AsAuO4Pb (P-1) was studied in DFT-HSE06, where its computed E_g (direct) equals 3.289 eV.
ordered MgSe0.5Te0.5 (P4/mmm) (under +3.38% shear between [100] and [001]) was studied in DFT-HSE06, where its computed E_g (direct) equals 1.507 eV, its strain energy E_s equals 3.103 meV/atom and its shear stress σ_s equals 1.264 GPa.
Within DFT-HSE06, CdPb4STe4 (R3m) (under +2.4% shear between [11-20] and [1-100]) is found to have a computed E_g (direct) of 1.128 eV, a strain energy E_s of 0.591 meV/atom and a shear stress σ_s of 0.269 GPa.
Within rev-vdW-DF2, GaBNAs (P-6m2) (remark: doubtful: the gap is so narrow that the bands may be crossed or inverted) is found to have a computed E_g (direct) of 0.326 eV.
Within DFT-HSE06, Cs2GaSe6Tl (Cm) is found to have a computed E_g (direct) of 0.785 eV and an orientationally averaged effective hole mass (harmonic average) of 0.984 m_0.
Within HSEsol, silver selenide (Cmcm) (at the lattice parameters of Ag2S) is found to have a computed E_g (direct) of 1.772 eV. As measured, unstrained Ag2Se (P212121) has a band gap of 0.07 eV (approximate).
GaPSiTe (P3m1) was studied in DFT (LDA) (remark: doubtful: the gap is so narrow that the bands may be crossed or inverted), where its computed E_g (direct) equals 0.341 eV.
Within DFT-HSE06, CdMg3TeSSe2 (Amm2) is found to have a computed E_g (direct) of 2.070 eV.
ordered LuAgSe1.5S0.5 (Cm) (pressurized to 2 GPa) was studied in DFT-r2SCAN, where its computed E_g (direct) equals 2.057 eV.
IInO6Ra (P312) was studied in DFT-HSE06, where its computed E_g (direct) equals 4.066 eV.
Cu4TiS4 (I-42m) was studied in DFT-HSE06, where its computed E_g (direct) equals 2.741 eV.
Br3Cl3GeKSc (P1) was studied in DFT-HSE06, where its computed E_g (direct) equals 4.073 eV.